ordered Ga0.75Al0.25Sb (R3m) by PBEsol -> formation energy from the elements -0.1 eV/atom
ordered ZnS0.5Se0.5 (Cm) by PBEsol -> shortest distance between zinc and a neighbouring atom 2.316 Å